Calculated properties

We ran PBEsol on ZrTi5N6 in C2/m (+1.5% uniaxial strain along [100]) and found that its longest distance from N to its first shell of neighbours is 2.208 Å and its mean transverse strain is -0.374 %.
We ran PBE on Pb2ZrTiO6 in P4mm (-2% uniaxial strain along [110]) and found that its calculated smallest direct gap is 2.732 eV.
We ran MACE-MPA-0 (machine-learned potential) on Sn8AuNi in #21 (-2.25% [010] uniaxial strain, lateral dimensions fixed) and found that its energy relative to the unstrained cell is 3.398 meV/atom and its uniaxial stress, positive in tension is -2.015 GPa.
When AlTaO4 in P-4m2 is calculated with LDA, the formation energy is -3.17 eV per atom.